Calculated properties

[PBEsol ΔSCF on r²SCAN+rVV10 geometries] hydroxylated monoclinic ZrO2 (-111) facet with 4.5 μ-OH groups per nm², Hf atom (in Cl3Hf; bonded to 3 Cl, and to 3 O of the surface) of the adsorbed product of the step O-H* + HfCl4 → O-HfCl3* + HCl, coverage = 0.75/nm2 (remark: its lab check passed, but had no case like this; its calibration, in a metal, may not carry over; the product may have lower forms; less sure for a transition metal in a compound): binding energy Eb of the hafnium 4f7/2 level with respect to the vacuum level of the surface without adsorbates (calibrated to one measured line) = 20.98 eV
[rev-vdW-DF2] cyclo-CH2CH2CH2CHCH adsorbed on Mo(110): change in zero-point energy upon adsorption = -0.06 eV, q_ads (Bader) = -0.79 e, work function change upon adsorption at one adsorbate per 1.12 nm² = -0.63 eV, highest harmonic wavenumber of the adsorbate = 2998 cm⁻¹
[optB88-vdW//r²SCAN+rVV10] amorphous HfO2 with 6.7 OH per nm², (cyclopentadienyl)trimethoxohafnium adsorbed, 1.19 nm² cell (remark: not checked against measurements; one patch of a glass that a learned potential made): molecular adsorption energy (negative if bound) = -2.66 eV
[RPBE//r²SCAN+rVV10] α-cristobalite SiO2(101) with 4.9 single silanols per nm², reaction Al-O-H* + HfCl4 → Al-O-HfCl3* + HCl (next cycle's ligand exchange; following O-H* + AlMe3 → O-AlMe2* + CH4 and then O-AlMe2* + H2O → O-AlMe(OH)* + CH4 and then O-AlMe(OH)* + H2O → O-Al(OH)2* + CH4; the grafted Al is bonded to one O and one OH of the surface), 1.63 nm² cell (remark: not checked against measurements): adsorption energy prior to reaction, negative for binding = -0.36 eV, energy of the separated products relative to the separated reactants = 0.24 eV, energy of reaction from isolated reactants to isolated products, at the best site identified = 0.24 eV, reaction energy from separated reactants to adsorbed products, before desorption = 0.53 eV, E_des of the gaseous product = -0.29 eV
[PBEsol] O_N in an amorphous-Al2O3 stack between TiN(001) electrodes carrying 5.2×10¹⁴ additional O per cm², in the electrode, 4.3 Å from interface 1, coordinated by 6 Ti, 8.6×10¹³ cm⁻² (remark: one site in one model; only its sign was checked against measurements): change in electron barrier height, ΔΦB,n (positive = higher EWF) = -0.05 eV
[LAK ΔSCF on r²SCAN geometries] monoclinic HfO2(010) between TiN(001) electrodes with 3.7 more O per nm², O atom (bonded to 2 Hf at 2.08 to 2.14 Å and 1 Ti at 2.08 Å; 2.5 Å from the defect's centre; 2.0 Å into the monoclinic HfO2(010) from the electrode's outer plane) at an O vacancy (2.0 Å into the monoclinic HfO2(010) from the electrode's outer plane) in a stack (remark: atoms' shifts narrowly missed their lab check; one small model of the interface; a lower structure may be missing; the oxide's binding energies are probably too high): XPS binding energy of O 1s with respect to the Fermi level, calibrated to a single experimental line = 530.45 eV
[r²SCAN] amorphous indium gallium zinc oxide with an atomic ratio of In:Ga:Zn = 1:1:2, O atom (neighbours Ga at 1.82 Å (which has 4 O), Ga at 1.86 Å (3 O), Zn at 1.97 Å (4 O); 3.42 Å from the defect) at an O vacancy holding one H (charge 0; as H on metal; the missing O was bonded to 2 Ga and 1 Zn; nearest metals Ga at 1.9 Å, Zn at 2.5 Å, Ga at 2.7 Å, Zn at 3.1 Å and Zn at 3.2 Å) (remark: a learned potential made the glass; this form is never the stable one in HSE06): atomic s spin population ρs in the PAW sphere = 0.008 electrons, p spin population ρp inside the atom's PAW sphere = 0.061 electrons
[RPBE//rev-vdW-DF2] reaction Ru(CH3C(O)CC(CH3)O)(acac)(CO)2* → Ru(acac)(CO)2* + CH3C(O)CC(CH3)O* on Ru/Si-terminated CsCl-type RuSi(110), acac: acetylacetonate: barrier height from the adsorbed reactant to the transition state = 0.13 eV
[transition-state theory on HSE06-D3(BJ)//r²SCAN+rVV10] clean Si0.5Ge0.5(001)-2×1, strained to the lattice of Si (−2.0%), reaction Si2H6(g) → Si2H5* + H* (dissociative adsorption) at the two atoms of one dimer (bare Ge and bare Ge), 2.36 nm² cell (remark: r2SCAN+rVV10 missed its lab check on barriers; one random arrangement of the alloy): log10 of the rate constant in s⁻¹ from the adsorbed state at 800 °C = 8.9, log10 of the rate constant in s⁻¹ from the adsorbed state at 1000 °C = 9.3
[ωB97X-D3(BJ)] gaseous Al(allyl)3⁻, doublet, rearranged, anion of: tris(allyl)aluminium: zero-point energy EZP = 5.605 eV
[LAK on r²SCAN geometries] amorphous In-Zn oxide (In:Zn = 1:2), O atom (bonded to 2 In and 2 Zn at 2.07 to 2.17 Å), defect-free, quenched sample 1 (remark: such values missed their lab check; a learned potential made the glass): oxygen-17 quadrupolar coupling C_Q = 1.73 MHz
[rev-vdW-DF2//r²SCAN+rVV10] amorphous InGaZnO4 with 6.9×10¹⁴ OH/cm², reaction O-H* + O-Mg(C5H5)* → (O)2Mg* + CpH (later ligand exchange; following O-H* + MgCp2 → O-Mg(C5H5)* + CpH; the grafted Mg is bonded to one O and one OH of the surface), cell cross-section 1.16 nm² parallel to the surface (remark: not checked against measurements; one patch of a glass that a learned potential made): energy of reaction to the separated products, best of the sites examined = 0.25 eV
[B2GP-PLYP-D3(BJ)//ωB97X-D3(BJ)] the gas-phase dissociative ionization e⁻ + Mo(C4H6)(CO)2 → Mo(C4H6)(CO)⁺ + CO + 2 e⁻, ligand: butadiene (remark: not checked against measurements; a ground state's spin is unsure): thermochemical reaction threshold ΔE(0 K) = 8.80 eV
[transition-state theory on RPBE//r²SCAN+rVV10] bare p(2×2) reconstruction of Si(100), dimers buckled, reaction SiMe3Cl → SiMe3* + Cl* (dissociative adsorption), cell cross-section 1.18 nm² parallel to the surface (remark: r2SCAN+rVV10 missed its lab check on barriers): log10(rate/s⁻¹) per free site from the gas at 1 Torr, 100 °C = -7.2, log10(rate/s⁻¹) per free site from the gas at 1 Torr, 200 °C = -5.7, log10(rate/s⁻¹) per free site from the gas at 1 Torr, 300 °C = -4.6, log10(rate/s⁻¹) per free site from the gas at 1 Torr, 400 °C = -3.9
[ωB97M(2)//PBE0-D3(BJ)] gas-phase reaction GeCl3(NHiPr) → GeHCl3 + HN=CMe2 (remark: not checked against measurements): one-step enthalpy of the transition state relative to the reactants at 298 K = 270.4 kJ mol⁻¹
[ωB97M-V//ωB97X-D3(BJ)] ion-pair production in the gas phase (e + GaF(OH)2 → GaF(OH)⁺ + OH⁻ + e) (remark: not checked against measurements): thermochemical reaction threshold ΔE(0 K) = 11.01 eV
[BEEF-vdW on rev-vdW-DF2 geometries] clean gold (111) surface, ordered monolayer of the thiol C6HF5S (R-SH → RS* + ½ H2, R = pentafluorophenyl), grafting density 3.43 molecules/nm², 2 per simulation cell (remark: this kind of calculation missed its lab check; without the metal adatoms that real thiolates bind; such changes were mostly too negative; without the herringbone reconstruction): work-function modification Δϕ due to the coating = 0.38 eV
[ωB97M-V/SMD//B3LYP-D4] first intermediate in the aqueous cleavage of the Hf-O bond of HfF3-OSi(OH)3 (a cluster model of a silicate of Hf) by F⁻, 3 further explicit waters, etchant at 1 mol/L, a path on which the metal first binds the new group; at this point: with the bond whole and a new group other than water on the metal: Hf-O Wiberg bond order (bond to the leaving group) = 0.70, net atomic charge of the hafnium centre from intrinsic atomic orbitals = 1.84 e, IAO-derived partial atomic charge on the O being displaced = -0.99 e
[r²SCAN + harmonic transition-state theory] V_O near the SiO2/4H-SiC interface, polar (0001) and (000-1) faces, 0.4 Å into the amorphous SiO2 from interface 2, the C face, (000-1), of 4H-SiC against SiO2, total charge +1, reaction: among the atoms of Si-H-C, a step that breaks C-H and forms C-Si and O-H (remark: one path at one site in one model; a more direct path may be much lower; more than one step, with one saddle converged; only H's modes are counted; no tunnelling; not checked against measurements): kf,H/kf,D at 125 °C = 3.4, kf,H/kf,D at 400 °C = 2.2
[HSE06] H_i near the SiO2/Si-strained Si0.5Ge0.5(001) interface, z = 1.8 Å into a-SiO2 (z = 0 at interface 1), nearest bonded atoms 1 Si at q = +1 and 1 Si at q = -1 (remark: one site in one model): total spin magnetic moment (q = +1) = 0.00 μB, nearest-neighbor distance of the H atom, to Si, charge state +1 = 1.493 Å, net atomic charge on the H atom from IAO population analysis, charge state +1 = -0.22 e
[TASK] vacant O site near the junction of SiO2 with the (110) surface of Si, d = 4.7 Å from interface 2 into a-SiO2, local coordination 2 × Si (remark: one site in one model; a metastable level in HSE06; the same calculation in HSE06 missed its lab check): thermodynamic transition level ε(+2/+1) relative to the Si valence band maximum = 0.25 eV
[RPBE] MoSi2 in I4/mmm, C11b structure, in biaxial tension in (110), equal strains in the plane, free along its normal: mean in-plane Cauchy stress at a biaxial strain of 0.8% = 3.92 GPa, mean in-plane Cauchy stress at a biaxial strain of 2% = 9.14 GPa, mean in-plane Cauchy stress at a biaxial strain of 4% = 16.2 GPa, mean in-plane Cauchy stress at a biaxial strain of 6% = 21.6 GPa, mean in-plane Cauchy stress at a biaxial strain of 8% = 25.7 GPa
[HSE06] alpha-Ga2O3 in R-3c, Na dopant on a Ga site (NaGa) (remark: a charge may not be stable; the carriers may be the host's own; the host's gap may be too narrow): trap level Et − Ev (+/2+) = 0.72 eV, trap depth Ec − Et (+/2+) = 3.92 eV, trap level Et − Ev (0/+) = 0.86 eV, trap depth Ec − Et (0/+) = 3.78 eV
[ωB97M-V//ωB97X-D3(BJ)] the gas-phase dissociative ionization e⁻ + NiF(dmap) → NiF + dmap⁺ (rearranged) + 2 e⁻, dmap: 1-dimethylamino-2-propoxo (remark: not checked against measurements): thermochemical reaction threshold ΔE(0 K) = 9.31 eV